Calculated properties

Q: What does HSE06 hybrid DFT give for the (11-20) surface of Al4PAs3 [P3m1] (4.0 Å film)?
A: The ionization energy is 6.26 eV.

Q: What does DFT (PBEsol) give for the (010) surface of In5N2As2Sb [Cm] (4.0 Å film)?
A: The ionization energy is 5.23 eV.